Computed values

Calculations on SrZnIn₂ (#63) with r²SCAN yield an average QTAIM atomic volume of Sr of 21.1 Å3, an average QTAIM atomic volume of Zn of 22.3 Å3 and an average QTAIM atomic volume of In of 31.4 Å3.
Calculations on Cs3SrNp2O9 (P3m1) with r²SCAN+U yield an opposite-spin valence band edge below the VBM of 0.01 eV and a CBM offset between the two spin channels of 0.05 eV.
Calculations on Na₂Al₂SnS₆ (#12) with r²SCAN yield an enthalpy of formation of -1.15 eV per atom.
With r²SCAN, we obtain for LaNi₂RuGa₄ (#166) a mean interband ε″ (800–2500 nm) of 26.